At the LDA level, antifluorite K₂Se (space group Fm3̄m) shows a bulk modulus K of 20 GPa.
At the MACE-MPA-0 (machine-learned potential) level, ordered CrTiHf₀.₅Zr₀.₅N₃ (space group C2) shows a S-wave velocity of the polycrystalline material of 3.539 km s⁻¹ and a θ_D from elastic constants of 545.2 K.
At the PBE level, Al₆NbTi (space group C2/m) shows a formation energy from the elements of -0.42 eV/atom.
According to AM05, a (101̄0)-oriented surface of ScMg₂ (space group P6₃/mmc) (11.1 Å slab) has a workfunction of 2.82 eV.
According to PBE+D3, an ultrathin sheet of Sn₃S₂Se₄ (space group R3) (N = 2 layers) (remark: doubtful) has an electron affinity (EA) of 5.38 eV.
According to r2SCAN, a (100)-oriented surface of Ti₃CN₂ (space group C2/m) (4.5 Å slab) has an average nearest-neighbor distance ⟨d_NN⟩ of 2.070 Å, a separation of the film's two opposite outermost atomic planes of 3.131 Å and a shortest interatomic distance d_min of 2.027 Å.
At the PET-OMAD-S (machine-learned potential) level, the (11-20) surface of TaNbC (space group P3m1) (4.7 Å film) shows a specific surface energy of 3.25 J/m2.
According to optB88-vdW, the (010) surface of GeSiO4 (space group Cmmm) (12.3 Å film) has an electron affinity (EA) of 5.79 eV.
According to LDA, CuSn4 (space group Ccce) has an average DOS within approximately ±0.2 eV of the Fermi level of 0.432 states/eV per atom.
According to MS2, the (010) surface of Ga3AlP2As2 (space group Cm) (9.9 Å film) has an electron affinity (EA) of 4.33 eV.
According to r2SCAN, the (110) surface of ScZrCu2 (space group P4/mmm) (6.8 Å film) (remark: doubtful: it includes the strain energy of another functional's geometry) has a specific surface energy of 1.53 J/m2.
According to RPBE+D3, an ultrathin sheet of As₄P₃I₃ (space group Cm) (N = 4 layers) (remark: doubtful: the k-mesh, or the interpolation on it, may be too coarse) has a workfunction of 5.09 eV.
According to WC, GaInHgTe₄ (space group I4̄) has a bulk modulus K of 31 GPa.
According to rev-vdW-DF2, a neutral Se-on-Zr antisite in ZrSSe (space group P63mc) (24-atom cell) has an average DOS within approximately ±0.4 eV of the Fermi level of 0.236 states/eV per atom.
According to LDA, the (11-20) surface of CdNiO2 (space group P3m1) (6.5 Å film) has a workfunction of 4.99 eV.
According to LDA (VWN), an ultrathin sheet of HfSSe (space group P3̄m1) (1 monolayer) has a calculated energy band gap of 0.60 eV.
According to PBE, the (100) surface of HfO2 (space group Pca21) (7.8 Å film) has an ionization potential of 6.99 eV.
At the MACE-MPA-0 (machine-learned potential) level, the (11-20) surface of PbSnSTe (space group R3m) (8.8 Å film) shows a specific surface energy of 0.16 J/m2.
According to MACE-MPA-0 (machine-learned potential), a neutral Si vacancy (site 3 of 3) in Ge2Si3C3Sn2 (space group Cm) (30-atom cell, from the pure elements) has a formation energy of 0.46 eV.
At the LDA level, scheelite-type ReAgO₄ (remark: doubtful: it includes the strain energy of another functional's geometry) shows a formation energy from the elements of -1.51 eV/atom. Experiment gives ReAgO4 (I41/a) a formation enthalpy of -736.38 kJ/mol.
At the PBE level, a (112̄0)-oriented surface of RhRu (space group R3̄m) (4.0 Å slab) shows a specific surface energy of 2.71 J/m2.
According to PBEsol, Ni₆Pt (space group C2/m) has an average DOS within approximately ±0.2 eV of the Fermi level of 1.596 states/eV per atom, a spin polarisation of the electronic states near the Fermi level of -73.88 % and a largest atomic spin magnetic moment of 0.652 μ_B.
At the PBEsol level, BaSrSi4 (space group C2221) shows a formation energy from the elements of -0.42 eV/atom.
At the PBEsol level, an ultrathin sheet of Mo₃SeS₂Te₃ (remark: doubtful) shows an electron affinity (EA) of 3.38 eV.